DFT results

Within r2SCAN, Ti at the (20-21)[1-210] symmetric tilt grain boundary in hcp Ru (substituting for Ru, 4.18 solute atoms per nm²) is found to have a shortest Ti–Ru interatomic distance of 2.67 Å, a closest Ti-Ti approach of 2.70 Å, a Bader-analysis charge state of the titanium solute (negative = electrons gained) of 1.31 e and a segregation-induced normal expansion of the grain boundary, relative to the undecorated boundary of 0.06 Å.